DFT results

According to a search for hops corrected in HSE06 (with a learned potential, which alone relaxed some or all structures), ilmenite-type zinc metagermanate (space group R-3) (ion: O, by: vacancy, directions: 3) has a migration barrier for O by vacancies in all three directions, by HSE06 of 2.13 eV.

At the HSE06 (on a learned potential's structures, which DFT didn't relax again where its forces were small, with any size correction from that potential's own relaxations, and in HSE06's lattice) level, ramsdellite titanium dioxide shows a migration barrier for O by vacancies in all three directions, by HSE06 of 1.12 eV.

At the HSE06 (on a learned potential's structures, which DFT didn't relax again where its forces were small, with any size correction from that potential's own relaxations, and in HSE06's lattice) level, Li2HfWO6 (space group R3) (remark: here with no correction for the supercell's size) shows a migration barrier for O by vacancies in all three directions, by HSE06 of 1.25 eV.

At the a search for hops corrected in HSE06 (with a learned potential, which alone relaxed some or all structures) level, baddeleyite-type hafnium oxide (remark: here with no correction for the supercell's size) shows a migration barrier for O by vacancies in all three directions, by HSE06 of 1.19 eV.

At the a search for hops corrected in HSE06 (with a learned potential, which alone relaxed some or all structures) level, Sm2Mn2O7 (space group Fd-3m) (remark: here with no correction for the supercell's size) shows a migration barrier for O by vacancies in all three directions, by HSE06 of 0.85 eV.

According to HSE06 (on a learned potential's structures, which DFT didn't relax again where its forces were small, with any size correction from that potential's own relaxations, and in HSE06's lattice), aluminum tantalate (space group Pbcn) (remark: here with no correction for the supercell's size) has a migration barrier for O by vacancies in all three directions, by HSE06 of 1.97 eV.

According to a search for hops corrected in HSE06 (with a learned potential, which alone relaxed some or all structures), wurtzite zinc oxide (space group P63mc) (remark: here with no correction for the supercell's size) has a migration barrier for O by vacancies in all three directions, by HSE06 of 1.56 eV.

At the HSE06 (on a learned potential's structures, which DFT didn't relax again where its forces were small, with any size correction from that potential's own relaxations, and in HSE06's lattice) level, TiSnO4 (space group Cmmm) (remark: here with no correction for the supercell's size) shows a migration barrier for O by vacancies in all three directions, by HSE06 of 2.00 eV.